First-principles data

* AsGaSc2N4 (Pm): MACE-MPA-0 (machine-learned potential) G_Hill 31.65 GPa, Hill-averaged Young's modulus 83.66 GPa, Poisson's ratio from the Hill-averaged bulk and shear moduli 0.322, speed of sound (longitudinal, polycrystalline) 5.207 km s⁻¹, aggregate shear-wave velocity VS 2.670 km s⁻¹, Debye temperature derived from elastic moduli 373.1 K